Fe3GeAl2 (space group P4/mmm) was studied in PBEsol+SOC, where its theoretical band gap equals 0.00 eV. B7N6P (space group R3m) was studied in DFT (r2SCAN), where its volume equals 6.6 Å³/atom.